Calculated properties

Crystal, Symmetry, System, Method, Remark, Result
"NH2- and NH-covered beta-phase Si3N4(0001) (6.0 and 6.0 per nm², respectively)", -, "O atom (bonded to C and Al; accepting 2 H bonds from N) of intact adsorbed AlMe2(OiPr), surface coverage 0.67 nm⁻²", r²SCAN on r²SCAN+rVV10 geometries, -, "ground-state q_Bader(O) -1.38 e; final-state Bader charge of O, including the core-hole charge -0.79 e; Bader electrons gained by the adsorbate upon core-hole creation (overestimates the charge transfer) 0.10"
InGaZnO4, P2/m, "Vac_O-Mg_Zn, cation-ordered structure, O site coordinated by 3 In + 1 Zn (mean distance 2.12 Å), total magnetic moment 0 μB for q = +2 and 1 μB for q = +1", DFT (r2SCAN), one charge is never the lowest (negative U); the pair isn't bound at some charges; this method missed its lab check, (2+/+) double donor level above the valence band 1.62 eV; (2+/+) double donor level below the conduction band 0.17 eV
the gas-phase dissociation SnMe3(NH2)⁻ → SnMe3⁻ + NH2, -, -, ωB97M-V//ωB97X-D3(BJ), not checked against measurements; the ion is at best metastable, dissociation energy at 0 K 1.14 eV
pristine monoclinic ZrO2(-111), -, "N atom (in C2H6N; bonded to 2 C, and to Zr of the surface) of reacted Zr(NMe2)4 (split into C6H18N3Zr (on O and Zr) and C2H6N (on Zr)), surface coverage 0.75 nm⁻²", r²SCAN on r²SCAN+rVV10 geometries, other products may be lower, "ground-state q_Bader(N) -1.26 e; final-state Bader charge of N, including the core-hole charge -1.20 e; Bader electrons gained by the adsorbate upon core-hole creation (overestimates the charge transfer) 0.28"
low-cristobalite SiO2(101) carrying 4.9 NH2 per 100 Å², -, "reaction N-H* + SiCl4 → N-SiCl3* + HCl (first ligand exchange), 1.63 nm² supercell", transition-state theory on HSE06-D3(BJ)//r²SCAN+rVV10 with a CCSD(T) cluster correction, "r2SCAN+rVV10 missed its lab check on barriers; the surface is metastable, as it has a lower form", "base-10 log of the elementary-step rate constant, in s⁻¹, from the adsorbed initial state at 300 °C 10.6; base-10 log of the elementary-step rate constant, in s⁻¹, from the adsorbed initial state at 400 °C 11.0"
isolated neutral Te–W atom pair, -, "state: lowest found, energy reference: free atoms", scalar-relativistic Hartree-Fock, "not checked against measurements; lacks spin-orbit coupling, which matters here", interaction energy ΔE_int at 1.8 Å 11.75 eV; interaction energy ΔE_int at 2 Å 3.999 eV; interaction energy ΔE_int at 2.2 Å 0.602 eV; interaction energy ΔE_int at 2.4 Å -0.738 eV
CCHCHCCHC/Ru(10-11) adsorption system, -, -, optB88-vdW//rev-vdW-DF2, the same calculation in rev-vdW-DF2 missed its lab check, formation energy referenced to gas-phase CH4 and H2 4.63 eV
amorphous AlN, -, "reaction Al-N + H2 → Al-H + H-N of one molecule with one Al-N bond, at one 2.09 Å bond picked for a low transition state, with the attacked Al bonded to 4 N, and the leaving N to 4 Al at angles of 107°, 107° and 130° to the bond, in the product", r²SCAN+rVV10, a learned potential made the glass; other bonds change too; the molecule falls apart with no barrier, q_Bader(attacked Al) 2.36 e; net Bader charge on the departing N -2.06 e; partial charge (Bader) on the attacking H of the molecule -0.74 e; transferred-H Bader charge 0.38 e
the CsCl-type NiAl(110) / 4 atomic planes of bcc Ta(110) / CsCl-type NiAl(110) junction, -, "listed from the bottom up, matched at 4:6:4 surface cells, each crystal's close-packed rows turned from the last one's by 16° then 16°", DFT (r2SCAN), an idealized interface, net Q_Bader/A of the bottom NiAl -2.1 e/nm²; areal Bader charge density of the Ta 4.3 e/nm²; net Bader charge per unit area of the upper NiAl -2.1 e/nm²
amorphous InGaZnO_x (In/Ga/Zn molar ratio 3/1/2), -, "In atom (with a share of the trapped electrons; neighbours O at 2.03, 2.17 and 2.17 Å; nearest metal In at 2.67 Å; 4.28 Å from the defect) at interstitial H (charge -1; as a hydroxyl; nearest metals Zn at 2.5 Å, Ga at 2.6 Å, Zn at 2.6 Å, Zn at 2.6 Å and In at 2.7 Å)", DFT (r2SCAN), "a learned potential made the glass; it may ionize in a larger cell; metals trap two of the electrons, and in HSE06 such forms are almost never as stable as charge +1; includes a lasting rearrangement of the glass", increase in s-electron count within the atomic sphere relative to the same atom without the defect 0.18
monoclinic HfO2, P2_1/c, "C_O-C_O, charge -1, spin 1/2, on the O site with 4 Hf at a mean 2.20 Å and the O site with 3 Hf at a mean 2.08 Å, about C1 symmetry, nucleus: Hf with 6 O at 2.10 to 2.20 Å and 1 C at 2.35 Å, 2.93 Å from the atom with the most spin", hybrid DFT (HSE06), "hardly checked against measurements for such a metal; the orbital term is left out, and may be large; the isotropic part lacks core polarization", principal component of A(¹⁷⁷Hf) with the smallest absolute value 69.4 MHz; ¹⁷⁷Hf HFC principal value Aii (second largest in magnitude) 71.0 MHz; largest-magnitude principal value of the ¹⁷⁷Hf hyperfine tensor 88.3 MHz
clean TiN(100), -, "ordered monolayer of the thiol C8H18S (R-SH → RS* + ½ H2, R = octyl)", rev-vdW-DF2, this kind of calculation missed its lab check, "packing density with the lowest energy per molecule among 3.2, 3.74 and 4.48 4.48 molecules/nm²"
"Rh deposition on a Rh(111) substrate by thermal ALD with sequential exposures to Rh(C5H5)(1,3-C4H6) and H2O2", -, "doses: 10 Pa for 2 s then 100 Pa for 10 s, with 5 s purges", a mean-field microkinetic model on RPBE//rev-vdW-DF2 (worse than guessing on published processes), "this model missed its lab check; depends on steps whose barriers are unknown; the precursor already loosens a ligand as it lands; the model has no sink for the precursor's carbon, so any that stays limits growth", "ALD window lower temperature limit, 50–400 °C scan 300 °C"
HfZrO4, P-1, "Bi on Zr's site, an ordered alloy", hybrid DFT (HSE06), this method missed its lab check, "maximum stable charge state, q_max 1 e; minimum stable charge state -1 e"
gas-phase dipolar dissociation e⁻ + OCH2CF3 → CF3⁻ + HCHO⁺ + e⁻, -, "parent molecule: 2,2,2-trifluoroethoxyl radical", PBE0-D3(BJ)//ωB97X-D3(BJ), not checked against measurements, thermochemical onset at 0 K 10.10 eV
gas-phase dissociative electron attachment e⁻ + ZrCpMe → ZrCp⁻ + CH3, -, -, B2GP-PLYP-D3(BJ)//ωB97X-D3(BJ), not checked against measurements, thermochemical onset at 0 K 2.48 eV